AuLiTe (Fddd) by HSE06@PBE -> calculated min. direct gap 2.371 eV
V2SSe3 (P3m1) by PBE+D3(BJ) -> unit-cell edge length a 3.255 Å, cell length c 12.12 Å, mass per unit volume 5.535 g/cm³, mean nearest-neighbour (NN) spacing 2.435 Å, shortest V nearest-neighbour distance 2.348 Å, distance from vanadium to the furthest atom in its first coordination sphere 2.498 Å
Na4SbNbAs4 (I222) by DFT (PBE) (remark: doubtful) -> average electron effective mass 1.11 m_0
ReMo3S8 (Imm2), -1.5% biaxial strain parallel to (010) by PBE+D3(BJ) -> mean atomic volume 16.8 A^3/atom
Ga2InN3 (P-3m1) by DFT (PBE) -> minimum optical phonon frequency ω_min at the Γ point (imaginary modes negative) -48.11 cm⁻¹
MoRuCN (P3m1) by DFT (PBEsol) -> DOS near EF (about ±0.2 eV) 0.538 states/eV per atom
GaInO3 (R-3), -2% biaxial strain parallel to (0001) by DFT (PBE) -> energy difference ΔE with respect to the unstrained lattice 10.60 meV per atom, average in-plane normal stress (+ tensile, − compressive) -7.468 GPa
NbTaAg2O6 (C2) by DFT (PBEsol) -> mean atomic volume 16.0 A^3/atom